| Crystal | Symmetry | Case | Theory | Remark | Result |
|---|---|---|---|---|---|
| CdMgZn2Te4 | Pm | - | LDA | - | CBM effective mass 0.09 m0 |
| TiGeO₄ | Cmmm | - | GGA-PBEsol | - | theoretical E_gap 1.25 eV |
| In₃GaAl₂N₆ | Cm | - | MACE-MPA-0 (machine-learned potential) | - | isotropic shear modulus μ (Hill approximation) 70.94 GPa; modulus of elasticity (Hill average) 181.2 GPa; VRH Poisson's ratio 0.277; calculated Vickers hardness (empirical relation) 10.71 GPa; longitudinal sound speed in the polycrystalline material 6.326 km/s; aggregate shear-wave velocity V_S 3.512 km/s |
| BeBr2 | Ibam | neutral Br vacancy, 30-atom cell | PBE+D3(BJ) | - | total spin magnetic moment of the cell 1 μ_B; largest single-site spin moment (m_max) 0.172 μ_B |
| ordered PdTe₀.₅Se₁.₅ | P2₁ | - | SevenNet-l3i5 (machine-learned potential) | without LO-TO splitting | ω_max(Γ) 219 cm-1 |
| ordered LiCl₀.₅I₀.₅ | R3̄m | (112̄0) slab, 10.0 Å film | GGA-PBE | - | conduction band minimum below the vacuum level 2.17 eV |
| Sn₃PbGe₄Si₄ | Cm | - | r²SCAN | - | alloy formation enthalpy from the Cm parent compounds SnGeSi and PbGeSi 6.345 meV per atom |
| Al₃NPAs | P3m1 | (112̄0) slab, 5.5 Å film | HSEsol | - | theoretical E_gap 1.37 eV |